DFT results

Cu20Be6Si (space group Fm-3m)
functional: r2SCAN
shear modulus G: 52 GPa
Young's modulus: 141 GPa

ZrTi3CrMn3Fe4 (space group Pm)
functional: r2SCAN
shear modulus G: 82 GPa
Young's modulus: 195 GPa

Al2SiO5 (space group C2/c)
functional: r2SCAN
shear modulus G: 156 GPa
Young's modulus: 390 GPa
experiment: Al2SiO5 (sillimanite, Pnma): shear modulus = 95.1 GPa (single crystal, Voigt average from single-crystal constants, Brillouin scattering), Young's modulus = 236 GPa (single crystal, isotropic average)

ScIrSb (space group F-43m)
functional: r2SCAN
shear modulus G: 55.2 GPa
Young's modulus: 146 GPa